[r2SCAN meta-GGA] tetragonal Be2Zn2STe3 (space group P-4m2): E_f = -0.58 eV atom⁻¹
[r2SCAN+D4] CsCl2 (space group I4/mmm) (remark: without LO-TO splitting): top zone-centre optical mode = 339 cm⁻¹